Computed values

DFT-HSE06 run on chalcopyrite LiGaTe2 finished: calculated bandgap energy = 2.52 eV; vs measured: band gap 2.31 eV (chalcopyrite)
DFT-HSE06 run on Sr7Ag7CuCd(AsO4)8 (space group Cm) finished: calculated bandgap energy = 2.24 eV
DFT-HSE06 run on orthorhombic Cs2Rb3Na2Ag8V5O20 (space group I222, orthorhombic) finished: calculated bandgap energy = 3.06 eV
r2SCAN+rVV10 run on rhombohedral Mg8InBi6 (space group R-3, rhombohedral) finished: calculated bandgap energy = 0.00 eV
DFT-HSE06 run on monoclinic Hg2ScIn3Sn2S12 (space group C2/m, monoclinic) finished: calculated bandgap energy = 1.93 eV
DFT-PBEsol run on rhombohedral Li6BaCd2O6 (space group R-3, rhombohedral) finished: calculated bandgap energy = 2.31 eV
DFT-HSE06 run on orthorhombic LaTiNbO6 (space group P2_12_12_1, orthorhombic) finished: calculated bandgap energy = 4.52 eV
DFT-HSE06 run on tetragonal AgZnAuSiS4 (space group I-4, tetragonal) finished: calculated bandgap energy = 2.39 eV
DFT-PBEsol run on tetragonal La5ON4 (space group I4/m, tetragonal) finished: calculated bandgap energy = 0.00 eV
DFT-HSE06 run on cubic Mg2Ti3O8 (space group P4_332, cubic) finished: calculated bandgap energy = 5.18 eV
G0W0 with spin-orbit coupling run on tetragonal CdGa2SiAs4 (space group I-42m, tetragonal) finished: calculated bandgap energy = 1.27 eV
DFT-r2SCAN run on NaZr2Nb2Ge2O (space group P4/nmm) finished: calculated bandgap energy = 0.00 eV
DFT-r2SCAN run on Ti8Mo3N12 (space group C2/m) finished: calculated bandgap energy = 0.00 eV
DFT-HSE06 run on orthorhombic Cu2BeGeS4 (space group Pmn2_1, orthorhombic) finished: calculated bandgap energy = 1.90 eV
DD-r2SCANH with spin-orbit coupling run on Ba2CaH6 (space group Fm-3m) finished: calculated bandgap energy = 4.18 eV
DFT-HSE06 run on tetragonal Th2O3Te (space group P4/nmm, tetragonal) finished: calculated bandgap energy = 1.66 eV